Computed values

When CuAuAg₄ in C2/m, No. 12 is calculated with SOGGA (remark: doubtful: the cell and its end members may not have kept one structure), the ΔE_mix vs. Immm AuAg₂ and Immm CuAg₂ is 12.39 meV per atom.